Simulation summary

Compound, Symmetry, Case, Method, Remark, Result
amorphous Al2O3 with 7.2 OH per 100 Å² of surface, -, "reaction [C4H9O3P]H* + MoO2Cl2 → [C4H9O3P]MoO2Cl* + HCl at a full inhibitor layer of butylphosphonic acid (bound by BuPO3H2 + OH* → PC4H10O3* + H2O; 5.4 per nm²), less one molecule per cell,, 1.11 nm² cell, gas at 10 Pa", transition-state theory on r²SCAN+rVV10, not checked against measurements; no saddle was found; one patch of a glass that a learned potential made; the products lie above the transition state; the reference layer relaxed to a lower form; the slab has a lower form; with estimated vibrations, log10 of the fraction of impinging molecules that react at 400 °C -2.7
alpha-GeSe, Pnma, Na on Ge's site, r²SCAN+rVV10, -, "minimum Na–Se interatomic distance in charge state -1 2.85 Å; off-center distance of the Na dopant, charge state -1 0.46 Å"
a vacancy of O at the 180° domain wall on (010) in polar orthorhombic (Pca21) HfO2, -, "with the tetragonal pattern kept and the polar layers in register, at -1% biaxial strain across the polar axis, charge +2, defect at (0.25, 0.25, 0.25) of the non-polar parent's cell, 4-fold O site, one defect per 53 Å² of wall", r²SCAN on r²SCAN+rVV10 geometries, "not checked against measurements; the wall slides freely from some places; the wall is held partway through a step, so it depends on the defects' spacing; uncorrected for its images' field, which can attract the wall", defect–domain-wall binding energy (positive = attractive) 0.810 eV
isolated neutral Fe–Rb atom pair, -, "lowest electronic state found, spin-unrestricted", scalar-relativistic MP2, unlike r2SCAN's, net number of unpaired electrons at 2 Å 1
single platinum adatom on a bare TiN(100) surface, -, unreacted with the surface, RPBE, the same calculation in r2SCAN+rVV10 missed its lab check, energy released on adsorbing a free atom from vacuum (positive if exothermic) 3.43 eV
monoclinic InAl7N8, Cm, "interstitial Li (Li_i), an ordered alloy", r²SCAN with HSE06 band edges, a lower state may be missing, maximum stable charge state 1 e; minimum stable charge q_min 0.00 e
ML ZrSe2/ML In2S3 vdW heterostructure (In2S3 in the polar α-In2Se3 phase), -, "1×1 on 1×1 cells, the polar layer strained to fit, the polar layer's dipole towards ZrSe2, which lies on its fourfold side", r²SCAN+rVV10, not checked against measurements, energy of the ZrSe2 valence-band top with respect to the polar layer's valence-band top -0.363 eV; E_VBM(ZrSe2) − E_vac(below the polar layer) -7.659 eV; ZrSe2 CBM referenced to the vacuum level on the polar-layer side -6.830 eV
"Ga-doped ZnO (P63mc, 2.08% of Zn sites substituted, 8.8×10²⁰ cm⁻³)", -, "periodic array of neutral dopants, at the undoped r2SCAN lattice, no spin-orbit coupling", LAK on r²SCAN geometries, not checked against measurements, Fermi level position above the conduction band edge of the undoped host in the rigid-band approximation (RBA) at the same electron count 1.024 eV; N(EF) of the undoped host with rigid bands filled to the same electron concentration 1.7e+21 per eV per cm³
amorphous In-Ga-Zn oxide (In:Ga:Zn = 1:2:1), -, "Zn atom (bonded to 5 O; to 4 O without the defect; 3.73 Å from the defect) at interstitial H (charge -1; as H on metal; nearest metals Ga at 1.7 Å, Zn at 1.7 Å, Ga at 2.5 Å, Zn at 2.7 Å and Ga at 3.0 Å)", r²SCAN, such values missed their lab check; a learned potential made the glass; usually not the lowest form at this charge; includes a lasting rearrangement of the glass, nuclear quadrupole coupling constant C_Q of ⁶⁷Zn 24.1 MHz; quadrupolar asymmetry parameter ηQ 0.60
SiO2 on fully strained Si0.75Ge0.25(110) (a∥ = a_Si), -, "Si dangling bond (backed by three Si, a centre of the Pb family) near the interface, 1.0 Å into the Si0.75Ge0.25 from interface 1", HSE06, one site in one model; this method failed its lab check on Si and SiC, "optical (vertical) defect level for charge 0 → -1, referenced to the valence band edge of Si0.75Ge0.25 1.01 eV; energy gained by relaxing the defect in charge state -1 from the geometry of charge state 0 0.36 eV; optical (vertical) defect level for charge -1 → 0, referenced to the valence band edge of Si0.75Ge0.25 0.22 eV; energy gained by relaxing the defect in charge state 0 from the geometry of charge state -1 0.43 eV; offset ΔQ of the potential energy minima in the configuration coordinate diagram, 0/-1 2.9 amu^½ Å"
O vacancy with added 2 H near the interface of orthorhombic Hf0.5Zr0.5O2(100) on amorphous SiO2, -, 0.3 Å into the orthorhombic Hf0.5Zr0.5O2 from interface 1, r²SCAN, one site in one model; not checked against measurements, "energy required to remove 2 H as free atoms, with the charge staying at +2 5.06 eV; energy required to remove 2 H as free atoms, with the charge staying at 0 5.12 eV; energy required to remove 2 H as free atoms, with the charge staying at -1 4.96 eV; energy required to remove 2 H as free atoms, with the charge staying at -2 5.26 eV; binding energy (positive if bound) relative to 2 free H atoms (Fermi level at mid-gap of orthorhombic Hf0.5Zr0.5O2) 5.06 eV; binding energy (positive if bound) relative to 2 free H atoms (Fermi level at the CBM of orthorhombic Hf0.5Zr0.5O2) 5.26 eV"
gas-phase dipolar dissociation e⁻ + Te(NH2) → Te⁺ + NH2⁻ + e⁻, -, -, CCSD(T)//ωB97X-D3(BJ), not checked against measurements, 0 K thermochemical threshold energy 10.30 eV